DFT results

cleavage of hydrogen from surface-bound SiH3CH3, with SiH2CH3 and H both staying adsorbed, on tetragonal WSi2(112) terminated by silicon; optB88-vdW//rev-vdW-DF2 (remark: not checked against measurements); reaction energy E_rxn, non-interacting separate adsorbates: -1.15 eV
the reaction cyclo[CH2CH2CH2CHCH]* → cyclo[CH2CH2CHCHCH]* + H* on Ir(211); optB88-vdW//rev-vdW-DF2 (remark: not checked against measurements); reaction energy E_rxn, non-interacting separate adsorbates: -0.63 eV